Relaxed structures from a DFT study of one triplet O2 molecule in amorphous Zr2Al2O7

They can include metastable forms, forms that only their symmetry keeps from distorting, and reference structures, such as a clean host or a free molecule. Many lattices were held, and may come from another functional. Learned potentials proposed many of the starting structures, and made any amorphous part.

A cell of the film with one added O2 (20 Al, 72 O and 20 Zr atoms, net moment 2 μB), relaxed in r2SCAN+rVV10:
112
Lattice="10.6867 0.0143 -0.0203 0.0135 10.9245 -0.0034 -0.0197 -0.003 10.4677" pbc="T T T"
O 8.651 0.495 0.14
Al 3.906 2.622 0.062
O 6.653 7.671 0.087
O 5.673 2.565 0.159
O 5.922 10.449 0.237
O 7.835 4.074 0.368
Zr 2.732 7.76 0.407
O 0.471 0.934 0.632
O 9.486 6.143 0.749
O 1.735 5.723 0.84
Al 9.525 4.293 1.103
O 2.851 2.969 1.457
O 1.971 9.962 1.521
O 5.057 4.519 1.577
Zr 5.409 6.487 1.665
O 7.661 9.581 1.686
O 4.437 8.332 1.805
Zr 6.803 3.057 1.918
Zr 8.832 7.848 1.906
O 10.096 9.54 2.046
Al 6.182 10.51 2.033
Zr 9.149 0.509 2.118
O 8.978 2.78 2.146
Zr 2.021 1.197 2.159
O 7.078 1.083 2.26
O 7.278 6.439 2.383
O 2.063 7.574 2.387
O 10.571 4.581 2.578
Al 1.068 5.97 2.586
Al 0.918 8.917 2.63
O 3.809 0.313 2.879
Zr 3.728 4.06 3.119
O 0.18 1.44 3.175
O 10.498 7.308 3.232
O 5.274 2.585 3.279
O 4.539 6.064 3.473
Zr 3.688 9.244 3.461
Al 10.234 3.122 3.595
O 5.826 9.801 3.608
O 7.161 4.293 3.709
O 2.598 2.379 3.878
O 2.106 5.218 3.863
O 8.062 7.981 3.964
O 1.622 9.525 4.091
O 8.629 10.688 4.113
Al 7.406 6.061 4.161
Zr 4.158 1.409 4.733
Al 7.276 9.543 4.704
O 9.03 2.49 4.894
Al 6.315 3.246 4.881
O 4.6 3.733 5.207
Al 4.488 6.563 5.154
O 4.053 8.24 5.183
Al 9.467 0.795 5.267
O 0.342 3.846 5.256
Zr 9.765 7.694 5.251
O 8.763 5.873 5.436
O 3.413 10.598 5.445
O 6.151 1.54 5.488
O 6.217 6.372 5.509
Al 1.668 5.182 5.633
O 0.556 0.696 5.723
Al 1.575 10.089 5.76
O 0.739 6.643 6.02
O 3.395 5.718 6.216
O 8.225 8.802 6.193
O 0.031 9.24 6.237
O 6.08 9.828 6.154
O 7.114 3.945 6.318
Zr 9.191 3.988 6.355
O 3.226 2.034 6.555
O 8.628 0.382 6.732
Al 4.219 9.471 6.713
Zr 1.257 2.216 6.86
Al 6.907 5.648 7.027
Zr 3.951 3.843 7.224
O 2.379 9.269 7.209
O 1.847 4.188 7.259
Zr 6.578 0.803 7.353
Al 6.747 8.629 7.368
Al 9.282 9.762 7.496
O 10.103 2.807 7.642
O 5.002 8.089 7.707
Zr 1.099 7.732 7.829
O 5.44 2.526 7.946
O 7.379 7.098 7.923
O 9.77 8.028 7.982
O 4.832 10.792 8.016
O 5.427 5.249 8.073
O 8.252 4.864 8.181
O 7.494 9.879 8.477
O 0.145 5.858 8.634
Al 4.401 6.683 8.58
O 1.315 1.418 8.667
O 7.853 1.963 8.666
O 2.615 6.599 8.736
O 10.337 10.576 8.744
Zr 6.777 3.525 9.116
Zr 9.029 6.6 9.197
O 3.317 3.751 9.313
Zr 9.928 1.632 9.389
Zr 1.476 4.703 9.596
Al 4.481 10.65 9.725
O 3.338 9.359 9.783
O 1.021 8.445 9.856
Zr 1.488 10.501 9.872
O 6.918 6.431 10.222
O 10.578 3.578 10.283
O 4.396 6.655 10.346
O 8.697 8.422 10.301
Al 7.662 9.954 10.287
O 3.333 0.926 10.403

A cell of the film with one added O2 (20 Al, 72 O and 20 Zr atoms, net moment 2 μB), relaxed in r2SCAN+rVV10:
112
Lattice="10.6867 0.0143 -0.0203 0.0135 10.9245 -0.0034 -0.0197 -0.003 10.4677" pbc="T T T"
O 3.388 0.824 0.005
O 6.001 10.483 0.006
O 8.704 0.34 0.111
Al 3.758 2.557 0.052
O 5.507 2.696 0.123
Zr 2.66 7.689 0.305
O 7.673 4.058 0.443
O 1.72 5.755 0.718
O 9.422 5.994 0.672
O 0.414 0.818 0.902
Al 9.393 4.195 1.039
O 2.649 3.162 1.323
O 1.95 9.405 1.438
O 4.934 4.778 1.625
O 7.626 9.563 1.706
Zr 5.166 6.823 1.768
Al 6.071 10.434 1.849
Zr 6.628 3.032 1.884
Zr 8.878 7.682 1.868
O 4.964 9.002 1.858
O 6.973 1.068 2.021
Zr 9.032 0.489 2.126
O 8.813 2.787 2.195
O 7.108 6.626 2.158
O 3.193 7.343 2.278
Zr 1.68 1.749 2.39
O 10.625 4.355 2.416
Al 1.078 5.69 2.397
O 9.944 9.537 2.397
O 0.24 7.219 2.564
Al 0.808 8.861 2.641
O 3.003 0.44 2.936
O 4.952 2.482 2.961
Zr 3.927 4.258 3.29
Zr 3.609 9.386 3.359
O 10.578 1.579 3.498
O 5.42 10.699 3.608
Al 9.886 3.287 3.676
O 7.103 4.213 3.715
O 2.142 5.294 3.741
O 5.044 6.027 3.767
O 8.697 6.742 3.928
O 6.333 8.129 3.939
O 2.552 2.719 4.045
Al 7.015 5.998 3.95
O 7.304 8.918 4.045
O 8.425 0.158 4.098
O 1.639 9.183 4.093
Zr 4.109 1.453 4.58
Al 6.825 10.734 4.736
O 8.793 2.655 5.064
Al 6.748 3.156 5.119
O 0.029 4.209 5.107
O 4.155 8.328 5.053
Al 9.572 0.945 5.217
O 4.918 3.558 5.191
O 6.314 1.427 5.442
Al 4.675 6.703 5.388
O 3.333 10.612 5.35
Al 1.641 5.151 5.489
Zr 9.678 7.513 5.508
O 6.402 6.353 5.706
Al 1.519 10.004 5.659
O 0.663 0.728 5.795
O 3.47 5.613 6.046
O 0.884 6.687 5.992
O 10.575 9.355 5.99
O 6.088 9.93 6.169
O 8.204 8.631 6.263
O 3.388 1.948 6.541
O 8.87 5.997 6.532
O 8.632 0.38 6.648
O 7.258 3.959 6.582
Zr 9.342 4.039 6.631
Al 4.193 9.52 6.612
O 1.856 4.032 6.98
Zr 1.483 1.993 7.11
Zr 4.027 3.828 7.112
O 2.366 9.186 7.073
Al 7.122 5.701 7.197
Al 6.766 8.586 7.316
O 4.971 8.005 7.447
Al 9.338 9.763 7.382
Zr 6.606 0.756 7.513
O 10.255 2.631 7.657
Zr 1.257 7.624 7.813
O 5.496 2.466 7.889
O 9.926 8.034 7.901
O 4.77 10.74 7.971
O 5.448 5.197 8.13
O 7.208 7.137 8.285
O 7.548 9.855 8.429
O 8.258 4.83 8.56
O 0.227 5.736 8.589
Al 4.589 6.719 8.609
O 7.88 1.938 8.748
O 10.41 10.577 8.685
O 2.782 6.524 8.753
O 1.395 1.383 8.968
Zr 6.734 3.539 9.135
O 3.208 3.581 9.15
Zr 9.077 6.66 9.172
Zr 9.893 1.53 9.428
Zr 1.432 4.551 9.616
O 3.262 9.326 9.683
Al 4.45 10.588 9.677
O 0.967 8.363 9.777
Zr 1.474 10.436 10.032
O 10.496 3.447 10.281
O 4.684 7.059 10.314
Al 7.679 9.829 10.26
O 8.567 8.264 10.358

A cell of the film with one added O2 (20 Al, 72 O and 20 Zr atoms, net moment 2 μB), relaxed in r2SCAN+rVV10:
112
Lattice="10.6867 0.0143 -0.0203 0.0135 10.9245 -0.0034 -0.0197 -0.003 10.4677" pbc="T T T"
O 8.645 0.462 0.135
Al 3.893 2.647 0.075
O 6.88 7.289 0.06
O 5.659 2.589 0.165
O 5.903 10.623 0.252
O 7.759 4.184 0.381
Zr 2.76 7.73 0.386
O 0.449 0.947 0.635
O 9.469 6.151 0.738
O 1.719 5.72 0.828
Al 9.491 4.322 1.091
O 2.841 2.985 1.475
O 1.952 9.995 1.532
O 5.041 4.515 1.612
O 7.584 9.524 1.642
Zr 5.414 6.469 1.693
O 4.444 8.312 1.794
Zr 6.788 3.072 1.924
Zr 8.819 7.844 1.89
Al 6.179 10.551 2.036
Zr 9.157 0.522 2.103
O 8.958 2.81 2.109
O 10.072 9.55 2.062
Zr 2.01 1.215 2.166
O 7.106 1.097 2.279
O 7.283 6.422 2.393
O 2.058 7.583 2.356
O 10.551 4.599 2.569
Al 1.057 5.978 2.574
Al 0.906 8.922 2.619
O 3.799 0.323 2.876
Zr 3.72 4.063 3.15
O 0.158 1.467 3.168
O 10.498 7.315 3.222
O 5.276 2.576 3.287
Zr 3.683 9.252 3.445
O 4.542 6.064 3.499
Al 10.211 3.146 3.584
O 5.816 9.828 3.606
O 7.154 4.299 3.724
O 2.591 2.379 3.895
O 2.094 5.228 3.857
O 8.056 7.984 3.963
O 1.619 9.514 4.087
O 8.625 10.692 4.106
Al 7.407 6.069 4.175
Zr 4.161 1.407 4.738
Al 7.273 9.549 4.698
O 9.015 2.505 4.882
Al 6.319 3.244 4.894
O 4.6 3.725 5.217
O 0.33 3.859 5.25
Al 4.493 6.579 5.177
Zr 9.768 7.705 5.242
O 4.047 8.251 5.168
Al 9.462 0.809 5.252
O 8.765 5.886 5.447
O 3.407 10.601 5.438
O 6.153 1.54 5.499
O 6.222 6.386 5.529
Al 1.661 5.19 5.631
O 0.554 0.704 5.707
Al 1.574 10.093 5.752
O 0.743 6.657 6.018
O 3.393 5.716 6.218
O 8.228 8.808 6.188
O 0.03 9.251 6.233
O 6.079 9.828 6.15
O 7.113 3.95 6.331
Zr 9.19 3.995 6.359
O 3.223 2.032 6.565
O 8.636 0.402 6.728
Al 4.217 9.474 6.705
Zr 1.251 2.215 6.857
Al 6.917 5.658 7.046
Zr 3.944 3.841 7.233
O 2.38 9.28 7.209
O 1.835 4.191 7.255
Zr 6.58 0.805 7.361
Al 6.753 8.619 7.354
Al 9.283 9.775 7.485
O 10.096 2.804 7.637
O 4.99 8.065 7.663
Zr 1.102 7.746 7.828
O 5.434 2.524 7.955
O 7.361 7.098 7.97
O 9.773 8.041 7.973
O 4.832 10.784 8.018
O 5.436 5.24 8.087
O 8.257 4.872 8.192
O 7.508 9.899 8.451
O 0.141 5.885 8.634
Al 4.416 6.674 8.589
O 1.301 1.417 8.665
O 7.849 1.97 8.688
O 2.628 6.617 8.748
O 10.341 10.566 8.747
Zr 6.769 3.538 9.119
Zr 9.023 6.635 9.201
O 3.297 3.757 9.314
Zr 9.916 1.622 9.386
Zr 1.447 4.702 9.59
Al 4.462 10.7 9.729
O 3.359 9.372 9.812
O 1.044 8.448 9.856
Zr 1.484 10.501 9.888
O 6.225 8.299 10.046
O 10.535 3.591 10.268
O 8.782 8.442 10.301
Al 7.618 9.933 10.273
O 3.297 0.957 10.4
O 4.422 6.567 10.358

A cell of the film with one added O2 (20 Al, 72 O and 20 Zr atoms, net moment 2 μB), relaxed in r2SCAN+rVV10:
112
Lattice="10.9056 -0.0565 -0.1702 -0.058 10.5838 0.0321 -0.1712 0.032 10.5591" pbc="T T T"
Al 10.188 0.251 0.022
O 9.077 1.998 0.066
Al 7.313 2.353 0.13
O 3.409 5.099 0.128
O 0.701 9.923 0.089
O 5.856 6.307 0.186
O 0.787 4.486 0.471
Zr 10.073 5.798 0.458
O 0.127 7.536 0.468
Al 2.413 10.279 0.499
O 4.003 9.245 0.598
Zr 10.747 2.822 1.002
O 6.333 3.624 1.027
O 8.426 6.961 1.005
O 8.844 10.097 1.046
Zr 6.79 9.987 1.193
O 2.81 1.235 1.397
O 2.604 7.094 1.511
Zr 4.778 2.083 1.594
Al 6.101 5.265 1.585
O 7.284 1.519 1.828
O 9.431 4.163 1.785
Zr 2.328 5.071 1.929
O 0.035 0.94 1.973
O 6.136 8.23 2.158
O 5.163 0.197 2.335
Al 4.065 9.355 2.395
O 2.252 9.669 2.377
O 3.383 3.318 2.529
O 0.38 5.999 2.542
O 4.68 5.589 2.595
Zr 1.03 8.03 2.623
Al 9.515 10.494 2.697
Zr 8.291 7.744 2.835
O 10.165 8.821 2.842
O 0.882 3.323 2.906
O 7.068 5.916 2.98
O 7.859 9.785 3.245
Zr 1.953 1.475 3.258
Al 5.507 7.047 3.533
Zr 7.546 2.349 3.595
O 5.468 2.669 3.63
O 9.323 1.27 3.83
Zr 10.402 4.585 3.795
O 4.169 8.274 3.77
O 2.615 5.562 3.93
O 9.383 6.516 4.158
O 8.423 4.019 4.398
Zr 4.146 4.257 4.384
O 3.372 0.33 4.56
O 1.262 7.791 4.593
O 7.004 7.759 4.642
O 0.847 0.571 4.784
O 2.638 2.743 5.005
O 5.493 5.844 5.049
O 6.996 1.161 5.071
Zr 7.636 5.737 5.149
O 10.785 3.063 5.171
Al 10.357 1.37 5.316
Al 3.774 9.105 5.321
Zr 7.32 9.726 5.298
Al 2.235 6.464 5.483
Zr 4.976 1.418 5.571
O 0.602 5.43 5.567
O 9.395 9.167 5.677
O 5.342 9.854 5.718
O 5.234 3.417 6.016
Zr 10.595 7.508 5.954
Al 2.156 0.571 6.089
O 3.785 7.484 6.164
O 3.121 5.008 6.287
Zr 1.488 3.708 6.486
O 9.048 6.319 6.636
O 2.473 9.508 6.569
O 9.289 0.966 6.669
O 7.162 4.698 6.976
O 1.464 7.181 7.027
O 3.536 1.258 7.059
O 0.972 1.565 7.115
Zr 4.973 5.91 7.159
O 7.504 9.473 7.343
O 5.929 1.515 7.526
Al 9.256 9.822 7.458
Al 6.173 3.286 7.622
Al 2.853 8.146 7.719
O 9.881 3.822 7.792
Al 8.679 5.112 7.862
O 10.449 8.568 7.927
O 6.409 7.047 8.153
Zr 9.202 2.084 8.45
O 4.968 4.322 8.447
Al 6.285 8.794 8.357
O 4.615 9.318 8.401
O 2.214 3.38 8.479
O 3.735 6.7 8.53
O 1.128 5.619 8.642
Zr 4.537 0.716 8.815
Al 1.549 1.768 8.791
O 9.313 0.06 8.988
O 7.408 2.997 8.959
O 0.024 6.064 8.99
O 2.56 0.493 9.396
O 2.149 8.3 9.393
Al 3.59 3.951 9.453
O 8.445 5.776 9.465
Al 0.44 8.523 9.618
O 0.151 1.927 9.846
Al 7.166 6.959 10.008
O 6.846 8.744 10.032
O 4.155 2.454 10.151
O 6.09 0.882 10.306
Zr 3.715 7.226 10.474

A cell of the film with one added O2 (20 Al, 72 O and 20 Zr atoms, net moment 2 μB), relaxed in r2SCAN+rVV10:
112
Lattice="10.9056 -0.0565 -0.1702 -0.058 10.5838 0.0321 -0.1712 0.032 10.5591" pbc="T T T"
Al 7.337 2.443 0.001
O 3.371 5.047 0.141
Zr 10.381 5.931 0.145
O 9.068 2.031 0.173
O 6.024 6.223 0.23
Zr 4.079 6.978 0.209
Al 2.534 9.572 0.153
O 6.166 3.678 0.601
O 0.567 4.345 0.704
O 4.176 9.11 0.737
O 10.734 10.145 0.691
O 8.471 9.367 0.942
O 8.677 6.745 1.023
O 2.185 6.944 1.212
Zr 10.607 2.55 1.364
Zr 6.761 10.268 1.478
Zr 4.842 2.222 1.592
O 7.199 1.769 1.848
Al 6.08 5.099 1.762
O 3.076 1.066 1.878
Zr 2.135 4.994 1.891
O 2.028 9.421 1.905
O 6.345 8.376 2.099
O 9.219 3.719 2.342
O 4.611 6.047 2.257
O 3.437 3.515 2.402
O 0.156 6.13 2.482
O 5.266 0.356 2.594
Al 3.71 9.928 2.576
O 0.143 0.948 2.727
Zr 8.327 7.882 2.669
Zr 1.255 7.888 2.863
O 7.065 6.069 2.972
O 10.357 8.795 3.02
O 0.918 3.49 3.122
O 5.809 3.657 3.103
O 8.053 10.084 3.234
Al 5.486 7.278 3.371
Zr 1.995 1.59 3.532
Zr 7.703 2.709 3.605
O 4.066 8.425 3.61
Al 9.822 10.471 3.654
O 2.58 5.824 3.822
Zr 10.326 4.701 3.923
O 9.348 1.583 4.231
O 3.145 0.034 4.267
Zr 4.136 4.401 4.272
O 9.251 6.755 4.25
O 6.92 8.022 4.5
O 8.436 4.28 4.718
O 6.647 1.42 4.814
O 3.251 2.615 4.764
O 1.577 8.167 4.837
O 5.383 5.946 4.89
Zr 7.051 9.995 5.097
Zr 7.525 6.084 5.297
Al 3.519 9.114 5.263
O 9.463 9.619 5.334
O 0.903 0.927 5.353
O 0.554 5.917 5.407
Al 2.287 6.574 5.507
Al 10.403 1.891 5.638
Zr 4.702 1.509 5.7
Zr 10.541 7.713 5.694
O 5.116 9.98 5.684
O 0.108 3.581 5.757
O 5.27 3.542 5.949
O 3.741 7.529 6.194
O 2.976 5.074 6.274
O 9.224 6.355 6.738
Al 1.821 0.536 6.843
O 9.293 1.253 6.832
O 2.523 9.553 6.836
O 7.22 4.706 7.002
Zr 4.876 5.734 7.025
O 6.394 7.083 7.03
O 7.527 9.603 7.028
O 1.444 7.085 7.244
Al 9.256 10.067 7.181
O 3.342 1.383 7.259
Zr 0.928 4.801 7.365
O 5.798 1.535 7.516
O 10.496 8.757 7.476
Al 6.333 3.249 7.59
Al 8.747 5.014 7.842
Al 3.157 8.182 7.85
O 10.044 3.815 7.938
Al 6.435 8.562 7.918
O 0.75 1.358 7.972
O 5.051 4.225 8.442
O 4.849 9.237 8.399
O 2.127 3.651 8.554
O 4.005 6.739 8.662
Zr 9.688 1.939 8.784
O 7.598 2.839 8.831
Al 0.554 7.717 8.761
Zr 4.599 0.614 8.858
O 9.13 10.458 8.956
O 0.31 5.954 9.061
Al 1.887 1.951 9.287
O 7.46 8.164 9.322
Al 3.653 4.004 9.434
O 2.138 8.332 9.438
O 2.672 0.312 9.522
O 8.512 5.494 9.504
Al 8.921 9.041 9.937
O 10.309 7.929 9.994
O 3.712 2.394 10.136
Al 7.398 6.644 10.207
O 0.456 2.09 10.324
O 5.994 0.97 10.374
O 0.485 10.254 10.502

A cell of the film with one added O2 (20 Al, 72 O and 20 Zr atoms, net moment 2 μB), relaxed in r2SCAN+rVV10:
112
Lattice="10.9056 -0.0565 -0.1702 -0.058 10.5838 0.0321 -0.1712 0.032 10.5591" pbc="T T T"
Al 7.379 2.587 -0.051
O 9.07 3.272 -0.132
O 3.363 5.027 0.145
Zr 4.051 7 0.182
Zr 9.942 5.428 0.289
O 6.012 6.31 0.309
Al 2.439 9.431 0.409
O 6.237 3.715 0.637
O 0.599 4.039 0.607
O 4.195 9.069 0.905
O 8.776 7.013 1.05
O 8.996 10.037 1.134
Zr 6.888 10.08 1.282
Zr 10.375 2.554 1.389
O 2.378 6.955 1.399
Zr 4.833 2.219 1.487
O 7.819 1.727 1.581
Al 6.163 5.132 1.705
O 3.203 0.983 1.847
Zr 2.057 4.931 1.777
O 6.525 8.257 2.088
O 2.079 9.411 2.188
O 0.299 0.848 2.312
O 5.502 0.384 2.42
O 3.403 3.464 2.36
O 9.231 3.932 2.36
O 0.187 5.949 2.418
O 4.736 5.9 2.466
Al 3.901 9.899 2.583
Al 9.741 10.408 2.793
Zr 1.241 7.755 2.939
Zr 8.497 7.769 2.885
O 10.382 8.726 2.894
O 0.852 3.346 3.038
O 7.214 5.914 2.978
O 5.843 3.439 3.056
Zr 1.985 1.51 3.348
O 8.065 9.85 3.276
Al 5.615 7.255 3.421
Zr 7.695 2.585 3.48
O 4.258 8.435 3.683
O 9.413 1.373 3.763
O 2.503 5.748 3.799
Zr 10.423 4.635 4.005
Zr 4.232 4.462 4.142
O 3.399 0.135 4.286
O 9.467 6.547 4.272
O 7.057 7.882 4.58
O 3.009 2.768 4.747
O 8.495 4.03 4.744
O 6.753 1.297 4.773
O 1.421 7.975 4.918
O 5.484 5.98 4.958
O 0.908 0.715 5.104
Zr 7.585 5.826 5.148
Zr 7.261 9.895 5.223
Al 10.277 1.491 5.278
Al 3.765 9.094 5.306
Zr 4.702 1.403 5.542
Al 2.268 6.48 5.525
O 0.069 3.157 5.563
O 9.509 9.361 5.64
O 5.336 3.334 5.713
O 0.709 5.569 5.731
O 5.295 9.93 5.709
O 3.274 5.037 6.064
Zr 10.521 7.602 6.114
O 3.698 7.491 6.226
Zr 1.857 3.594 6.424
Al 1.753 0.37 6.612
O 9.22 1.241 6.635
O 8.897 6.474 6.637
O 2.794 9.655 6.77
O 2.819 1.746 7.005
O 6.97 4.792 6.973
Zr 5.024 5.962 7.151
O 7.499 9.676 7.201
Al 6.089 3.226 7.432
Al 9.297 10.039 7.396
O 5.398 1.517 7.459
O 1.335 7.515 7.503
O 6.411 7.238 7.665
O 0.5 0.321 7.83
O 9.587 4.133 7.865
Al 8.394 5.379 7.885
Al 3.082 8.207 7.903
O 10.054 8.491 7.992
O 2.276 4.658 8.172
O 0.688 2.944 8.259
O 4.866 4.21 8.292
Al 6.396 8.863 8.277
Zr 9.332 2.309 8.477
O 4.705 9.377 8.505
O 7.299 2.695 8.672
O 3.96 6.762 8.678
O 8.887 0.2 8.936
Zr 4.49 0.719 9.044
Al 0.572 8 9.121
O 1.638 2.563 9.153
Al 1.066 0.753 9.43
Al 3.493 3.994 9.367
O 8.181 5.902 9.499
O 2.343 8.256 9.634
O 2.656 0.236 9.805
O 6.964 8.807 9.974
O 3.926 2.474 10.132
O 0.027 6.634 10.052
O 10.609 1.401 10.161
O 0.427 9.591 10.3
Al 9.765 10.31 10.309
O 5.983 1.008 10.426
Al 7.307 7.142 10.391

A cell of the film with one added O2 (20 Al, 72 O and 20 Zr atoms, net moment 2 μB), relaxed in r2SCAN+rVV10:
112
Lattice="10.9056 -0.0565 -0.1702 -0.058 10.5838 0.0321 -0.1712 0.032 10.5591" pbc="T T T"
Al 7.438 2.536 -0.083
O 9.18 3.196 -0.11
Al 7.478 7.085 -0.056
O 0.044 1.266 0.012
O 3.307 4.97 0.005
Zr 4.124 6.893 0.16
Zr 9.922 5.323 0.28
O 6.048 6.199 0.33
Al 2.336 9.189 0.254
O 6.284 3.624 0.634
O 0.555 3.977 0.787
O 4.115 8.901 0.803
O 8.888 6.974 1.036
O 2.304 6.928 1.245
O 9.111 9.886 1.204
Zr 6.995 10.132 1.197
Zr 4.794 2.161 1.425
O 7.991 1.693 1.601
Zr 10.267 2.436 1.574
Al 6.135 5.019 1.735
O 3.173 0.968 1.839
Zr 2.116 4.942 1.777
O 6.583 8.261 1.912
O 2.033 9.361 2.05
O 5.492 0.316 2.279
O 3.345 3.419 2.342
O 9.184 4.027 2.298
O 4.652 5.854 2.345
O 0.193 5.973 2.369
O 0.295 0.782 2.521
Al 3.845 9.847 2.468
Zr 8.45 7.808 2.825
Zr 1.293 7.744 2.876
O 5.812 3.455 2.999
O 7.125 5.965 2.951
Al 9.746 10.384 2.99
O 0.76 3.327 3.168
O 10.397 8.683 3.196
Al 5.555 7.19 3.326
O 8.015 9.918 3.269
Zr 2.037 1.524 3.434
Zr 7.625 2.587 3.55
O 4.216 8.388 3.583
O 2.523 5.768 3.751
O 9.459 1.553 3.867
Zr 10.339 4.647 3.952
O 3.281 0.028 4.226
Zr 4.179 4.334 4.21
O 9.304 6.599 4.26
O 6.949 7.902 4.462
O 6.7 1.24 4.715
O 3.25 2.575 4.709
O 8.37 4.1 4.703
O 1.692 8.116 4.836
O 5.441 5.923 4.902
Zr 7.524 5.946 5.204
Al 3.504 9.049 5.217
Zr 7.085 9.848 5.185
O 0.952 0.96 5.324
Al 10.356 1.801 5.407
O 0.578 5.891 5.405
Al 2.315 6.493 5.466
O 9.281 9.442 5.543
Zr 4.667 1.377 5.64
O 5.419 3.325 5.739
O 5.117 9.87 5.686
O -0.061 3.539 5.832
Zr 10.527 7.812 5.78
O 3.251 5.064 6.058
O 3.697 7.5 6.26
O 9.275 1.28 6.693
O 9.198 6.386 6.695
Al 1.783 0.526 6.829
O 2.463 9.525 6.83
O 7.017 4.786 6.973
Zr 4.987 5.836 7.098
O 6.532 7.203 7.239
O 7.421 9.74 7.198
O 3.274 1.377 7.265
O 1.098 7.042 7.346
Al 9.165 10.083 7.326
O 5.721 1.451 7.449
Al 6.229 3.182 7.445
Zr 0.429 5.024 7.385
O 10.357 8.752 7.675
O 9.584 4.145 7.919
O 2.324 4.513 7.853
Al 8.363 5.415 7.915
Al 3.324 8.3 7.895
O 0.618 1.021 8.058
Al 6.4 8.709 8.16
O 4.936 4.136 8.296
O 4.749 9.364 8.385
Zr 9.545 2.169 8.581
O 7.494 2.699 8.672
O 4.253 6.836 8.673
Zr 4.525 0.733 8.881
O 9.052 0.134 8.995
Al 0.541 7.849 8.963
O 0.583 3.476 9.162
Al 3.428 3.902 9.205
O 2.312 8.098 9.382
O 1.793 2.921 9.538
O 8.12 5.856 9.543
O -0.054 6.25 9.549
Al 1.356 1.194 9.623
O 2.638 0.098 9.81
O 6.998 8.695 9.839
O 3.971 2.393 10.052
O 6.101 1.013 10.369
O 0.324 9.059 10.386
Al 9.947 10.159 10.375

A cell of the film (20 Al, 70 O and 20 Zr atoms), relaxed in r2SCAN+rVV10:
110
Lattice="10.9056 -0.0565 -0.1702 -0.058 10.5838 0.0321 -0.1712 0.032 10.5591" pbc="T T T"
Al 7.304 2.462 -0.014
O 3.369 5.033 0.129
Zr 10.443 5.971 0.149
Al 2.477 9.512 0.116
O 9.026 2.068 0.166
O 6.062 6.229 0.207
Zr 4.092 6.957 0.204
O 6.129 3.675 0.591
O 0.55 4.334 0.697
O 4.107 9.092 0.737
O 8.754 6.84 1.025
O 8.669 9.51 1.036
O 2.182 6.925 1.202
Zr 10.588 2.505 1.353
Zr 6.848 10.294 1.474
Zr 4.853 2.204 1.606
Al 6.089 5.097 1.749
O 1.874 9.465 1.787
O 3.083 1.064 1.88
O 7.191 1.789 1.859
Zr 2.14 4.968 1.898
O 6.403 8.401 2.039
O 4.629 6.071 2.213
O 3.467 3.522 2.395
O 9.215 3.699 2.364
O 5.281 0.324 2.547
O 0.181 6.129 2.499
Al 3.698 9.927 2.508
O 0.114 0.894 2.665
Zr 8.365 7.91 2.703
Zr 1.266 7.904 2.832
O 7.073 6.088 2.943
O 0.919 3.454 3.107
O 5.829 3.667 3.106
O 10.383 8.767 3.165
Al 5.51 7.29 3.323
O 8.055 10.095 3.281
Zr 1.959 1.542 3.513
O 4.053 8.409 3.54
Zr 7.711 2.7 3.629
Al 9.832 10.489 3.677
O 2.619 5.77 3.824
Zr 10.324 4.674 3.922
O 9.243 6.732 4.247
O 3.032 10.551 4.232
O 9.37 1.599 4.256
Zr 4.155 4.361 4.289
O 6.903 8.025 4.482
O 3.261 2.556 4.739
O 8.425 4.279 4.74
O 6.635 1.396 4.825
O 1.636 8.139 4.81
O 5.401 5.927 4.899
Zr 7.048 9.985 5.134
Al 3.489 9.078 5.215
O 0.873 0.877 5.332
Zr 7.526 6.089 5.303
O 0.561 5.908 5.377
O 9.421 9.626 5.37
Al 2.304 6.54 5.498
Zr 10.56 7.728 5.639
Zr 4.693 1.474 5.721
Al 10.413 1.877 5.694
O 5.084 9.963 5.657
O 0.118 3.57 5.764
O 5.288 3.493 5.947
O 3.756 7.516 6.182
O 2.991 5.053 6.29
O 9.222 6.362 6.72
Al 1.797 0.512 6.833
O 9.238 1.258 6.846
O 2.516 9.538 6.816
O 7.183 4.737 7.027
Zr 4.901 5.75 7.042
O 6.409 7.124 7.083
O 7.513 9.645 7.086
O 1.435 7.065 7.212
Al 9.257 10.065 7.206
O 3.305 1.365 7.276
Zr 0.909 4.808 7.356
O 10.501 8.746 7.452
O 5.752 1.515 7.56
Al 6.305 3.242 7.582
Al 3.196 8.191 7.833
O 0.702 1.412 7.887
O 10.021 3.841 7.939
Al 8.729 5.052 7.853
Al 6.456 8.594 7.996
O 5.011 4.205 8.429
O 4.837 9.25 8.426
O 2.074 3.642 8.577
O 4.026 6.745 8.658
Al 0.57 7.738 8.731
Zr 9.647 1.957 8.786
O 7.57 2.852 8.818
Zr 4.529 0.627 8.895
O 9.252 10.469 8.986
O 0.295 5.992 9.057
Al 1.806 1.931 9.268
Al 3.62 3.969 9.427
O 2.155 8.308 9.394
O 7.513 8.273 9.415
O 2.507 0.28 9.525
O 8.543 5.57 9.515
Al 9.049 9.106 10.03
O 3.684 2.346 10.117
O 10.475 8.056 10.072
Al 7.44 6.717 10.244
O 0.399 1.98 10.327
O 5.987 0.972 10.375
